DFT results

F⁻ attack with NH4⁺ on the Ge-Ge bond of Ge(OH)3-GeH3 in aqueous solution (germanium cluster model) (reactants plus 3 explicit H2O, preformed etchant complex conc. 1 M, associative mechanism) was studied in r2SCAN-D4/SMD//B3LYP-D4 (remark: this method missed its lab check; the change with temperature is unreliable; ωB97M-V's barriers for Ge and SiGe are far above those from measured etch rates), where its common logarithm of the transition-state theory (TST) rate per bond per second with 1 molar pre-associated etchant at 80 °C equals -6.7.